Simulation summary

crystal; symmetry; case; method; CBM effective mass [m₀]
sulfur dioxide; Aea2; -; DFT-r2SCAN; 2.99
GeO6TaY; P312; -; DFT-r2SCAN; 0.68
CaSe; R-3m; -; r²SCAN+D3(BJ); 0.35
cyclohexasulfur (sulfur); -; P = 1.5 GPa; HLE17; 1.24